crystal	symmetry	case	functional	theoretical electronic band gap [eV]
YZr2Co3	P4/mmm	-	PBEsol	0.0
VHfTaS6	R-3	R-3 order with 100% unlike pairs	r2SCAN+D3(BJ)	0.0
Cd2Zn3S2Te3	R3m	biaxially strained by -2% in the (0001) plane	PBEsol	0.0
NaLiPb2Cl6	R3	using the NaLiSn2Cl6 cell parameters	PBEsol	3.8